Calculated properties

Interstitial O in WN (Pm-3m) (most stable site, O takes a site of N and pushes that atom out, O next to 4 W, host N displaced off the lattice sites, O taken from O2 gas) was studied in RPBE on rescaled r²SCAN geometries (remark: not checked against measurements; the lowest interstitial has a host atom off its site, which may take a high barrier to reach; in the undisturbed crystal it would dissolve less, bind to vacancies much more strongly and perhaps move faster), where its solution energy E_sol excluding zero-point energy equals -1.29 eV and its solution energy including r2SCAN zero-point energy equals -1.25 eV.
Within PBEsol on r²SCAN geometries, substitutional tantalum on the titanium site in TiB2 (P6/mmm, no. 191) (remark: not checked against measurements; may not be converged with the cell's size) is found to have a dissolution energy of Ta with elemental bulk Ta and Ti as reference states of 0.75 eV.
an excess Ni atom dissolved in OSG (SiCOH) with 1 methyl : 3 Si (defect charge +1, E_F at mid-gap, mean over cells (lowest-energy site in each)) was studied in PBEsol on r²SCAN geometries (remark: not checked against measurements; the glass is a bond-switching model), where its solution energy referenced to bulk Ni equals 3.20 eV and its solution energy referenced to the isolated Ni atom equals -2.26 eV.
Within r²SCAN, F at a vacancy trap on the N sublattice of MoN (Pnma, no. 62) (F with 6 Mo and 2 N neighbors, including N vacancy formation, chemical potentials from gaseous F2 for F and the pure element for N) (remark: not checked against measurements; the defect's cell may have distorted, which slightly raises its energy) is found to have a solution energy E_sol excluding zero-point energy of -0.10 eV and a zero-point-corrected energy of solution ΔE_sol of -0.07 eV.